Calculated properties

With scalar-relativistic r2SCAN, we obtain for a pair of neutral Cu and Ba atoms in vacuum (for the lowest-energy unrestricted determinant found) a ⟨S²⟩ value at R = 1.3 Å of 0.77, a ⟨S²⟩ value at R = 1.4 Å of 0.77, a ⟨S²⟩ value at R = 1.5 Å of 0.77, a ⟨S²⟩ value at R = 1.6 Å of 0.77, a ⟨S²⟩ value at R = 1.8 Å of 0.77 and a ⟨S²⟩ value at R = 2 Å of 0.77.

Calculations on a surface W atom (bonded to 10 W, and to O and C of the adsorbate; 0.1 Å above the adsorbate-free surface's top heavy atom) beside intact adsorbed CO on clean W(110) (adsorbed at an areal density of 0.88/nm²) with r2SCAN+rVV10 yield a minimum W–W bond length of 2.73 Å, a largest bonded W–W distance of 3.17 Å, a bond length between surface W and adsorbate O of 2.20 Å and a bond length between surface W and adsorbate C of 2.21 Å.

With HSE06 (partly with r2SCAN force constants) + T-matrix and Boltzmann transport, we obtain for interstitial F in 4H-silicon carbide (P6_3mc, hexagonal) (4H polytype, -1 charge state, defect concentration 1×10²⁰ cm⁻³, free-carrier scattering neglected, directionally averaged) (remark: the same calculation in r2SCAN missed its lab check on dopants that give free carriers; the defect's scattering is probably a little low; from a small supercell, whose images affect the defect strongly) a reduction in lattice thermal conductivity at room temperature of 32 % and a thermal resistivity increment ΔW (300 K) of 1.0 m K/kW.

With harmonic transition-state theory on r2SCAN+rVV10//rev-vdW-DF2, we obtain for the reaction W(C6H6)* → W* + C6H6* on Si-terminated tetragonal WSi2(112) (remark: the same calculation in rev-vdW-DF2 missed its lab check on barriers; only an estimate, as no saddle converged) a log10 of the forward rate constant in s⁻¹ at 200 °C of -13.2, a log10 of the forward rate constant in s⁻¹ at 300 °C of -8.3, a log10 of the forward rate constant in s⁻¹ at 400 °C of -5.0 and a 300 °C reverse rate constant per site at unit coverages, log10(k/s⁻¹) of 8.8.

Calculations on H2O adsorbate on an AlN(10-10) slab whose top Al each carry one F and whose top N each carry one H (molecular adsorption, coverage 1.08 nm⁻²) with r2SCAN+rVV10 yield a deformation energy of the surface of 0.06 eV, an E(adsorbate in adsorbed geometry) − E(relaxed free adsorbate) of 0.01 eV, an interaction energy of the deformed adsorbate and surface of -0.76 eV, a nonlocal vdW term of the adsorption energy of -0.11 eV, a change in zero-point energy upon adsorption of 0.07 eV and a highest harmonic vibrational frequency of the adsorbate of 3880 cm-1.

Calculations on Cu substituting for Al at the Σ3 (112)[1-10] symmetric tilt grain boundary in L12 Al3Sc (1.22 solutes per nm² of boundary) with r2SCAN + Landauer transport (remark: this method missed its lab check on pure metals' clean boundaries; the solute hardly binds there; the solute's site lies off the boundary plane; may not be converged) yield an impurity-induced excess boundary resistance (resistance × area) of 0.2 fΩ m², a resistance-area product of 1.98 fΩ m², an average reflection probability R of 52.6 % and a Landauer conductance divided by cross-sectional area of 0.2661 ×10¹⁵ S/m².

With unimolecular rate theory on ωB97M(2)//PBE0-D3(BJ), we obtain for gaseous WCl4 (p = 10 Pa, p(N2) = 100 Pa) (remark: the same calculation in ωB97M-V missed its lab check on main-group rates) a decadic logarithm of the maximum total rate coefficient for single-step unimolecular decomposition in s⁻¹ at 100 °C of -34.6, a decadic logarithm of the maximum total rate coefficient for single-step unimolecular decomposition in s⁻¹ at 200 °C of -23.9, a decadic logarithm of the maximum total rate coefficient for single-step unimolecular decomposition in s⁻¹ at 300 °C of -17.1 and a decadic logarithm of the maximum total rate coefficient for single-step unimolecular decomposition in s⁻¹ at 400 °C of -12.5.

Calculations on the formation of the SiCl2⁺/NCO⁻ ion pair in electron collisions with free SiCl2(NCO) molecules with r2SCAN-D4//ωB97X-D3(BJ) (remark: not checked against measurements) yield a thermochemical threshold at 0 K of 9.34 eV.

With HSE06 ΔSCF on r2SCAN+rVV10 geometries, we obtain for an F atom (in ClF2; bonded to Cl; F-Cl 1.64 Å) of reacted ClF3 (split into ClF2HO (with OH from the slab, with no bond to the surface) and F (on Si)) on α-cristobalite SiO2(101) with 4.9 single silanols per nm² (coverage 0.61 per nm²) (remark: its lab check passed, but had no case like this; other products may be lower; less sure, as electrons probably drifted into a level that the hole pulls down) an E_B(F 1s) (adsorbate-free surface E_vac = 0, calibrated to one experimental line) of 692.51 eV.

Calculations on an O atom (of a hydroxyl; neighbours Zn at 1.94 Å (which has 4 O), Ga at 2.14 Å (5 O), In at 2.25 Å (4 O); H at 1.001 Å; 1.0 Å from the defect) at interstitial H (charge -1; as a hydroxyl; nearest metals Zn at 2.4 Å, Ga at 2.5 Å, Ga at 2.6 Å, In at 2.8 Å and Ga at 2.8 Å) in In-Ga-Zn oxide (amorphous, 2:1:2 metal atomic ratio) with LAK ΔSCF on r2SCAN geometries (remark: a learned potential made the glass; the structure isn't a minimum in HSE06; it may ionize in a larger cell; metals trap two of the electrons, and in HSE06 such forms are almost never as stable as charge +1; includes a lasting rearrangement of the glass; without the cell's charged background, about 0.2 eV higher per unit of positive charge) yield an O 1s core-level binding energy shift relative to the O average in the defect-free film of 0.86 eV.

With B2GP-PLYP-D3(BJ)//ωB97X-D3(BJ), we obtain for the gas-phase dissociative electron attachment e⁻ + Hf(NMe2)(OH)3 → Hf(OH)3⁻ + NMe2 (remark: not checked against measurements) a thermochemical threshold at 0 K of 3.57 eV.

With scalar-relativistic r2SCAN, we obtain for a pair of neutral Ge and Rb atoms in vacuum (Rb → Ge (at rest), vs. E_lab, classical scattering on the repulsive part of V(r), lowest state found) (remark: not checked against measurements) a nuclear stopping cross-section S_n(E) at E = 218 eV of 477 eV Å², a nuclear stopping cross-section S_n(E) at E = 653 eV of 853 eV Å², a nuclear stopping cross-section S_n(E) at E = 2177 eV of 1540 eV Å² and a nuclear stopping cross-section S_n(E) at E = 6530 eV of 2420 eV Å².